Calculated properties

c-BN / vdW-DF-cx (remark: doubtful: it includes the strain energy of another functional's geometry) / relative total energy (P63/mmc phase taken as zero) -44.12 meV per atom